Simulation summary

formula; symmetry; theory; magnetization M [Bohr magnetons per atom]
Sr2MnSbO6; I4/m; r2SCAN+U; 0.40
Heusler Fe2TiSn; Fm-3m; r2SCAN meta-GGA; 0.00
BaSb2O4; #2; r2SCAN meta-GGA; 0.00
intermetallic NaSn; #148; r2SCAN meta-GGA; 0.00
scandium indium aluminum oxide Sc5InAl2O12; #1; r2SCAN meta-GGA; 0.00
palladium oxide Pd3O4; #223; r2SCAN meta-GGA; 0.11
K3Mn2Si2O8; #3; DFT (PBE); 0.00
strontium cobalt rhodium oxide Sr2CoRhO6; #2; r2SCAN+U; 0.03
intermetallic SrPtIn4; #63; r2SCAN meta-GGA; 0.00
lead iron oxide PbFe2O4; #148; r2SCAN+U; 0.00
potassium barium niobium selenide KBaNb2Se6; #8; r2SCAN+rVV10; 0.00
intermetallic Li12LaMg16; #217; r2SCAN meta-GGA; 0.00
Ta3C2Te2; #164; r2SCAN+rVV10; 0.00
rubidium thorium oxide Rb4Th3O8; #166; DFT (PBE); 0.00
sodium titanium antimonide NaTiSb; #129; r2SCAN meta-GGA; 0.00
rubidium copper carbide Rb3CuC4; #119; r2SCAN meta-GGA; 0.00
calcium iron oxide CaFe2O5; #59; r2SCAN meta-GGA; 0.00
LiBe2(BO3)Cl2; C2; r2SCAN+rVV10; 0.00
KPt2B2; I4/mmm; r2SCAN meta-GGA; 0.00
scandium gold silicide ScAuSi; #216; r2SCAN meta-GGA; 0.00
intermetallic LaRh4Be4; #86; r2SCAN meta-GGA; 0.00
LiPF6 (lithium hexafluorophosphate); #163; r2SCAN0; 0.00
PtBr2 (platinum(II) bromide); #12; rev-vdW-DF2; 0.00
SrTaSbO6; #149; r2SCAN meta-GGA; 0.00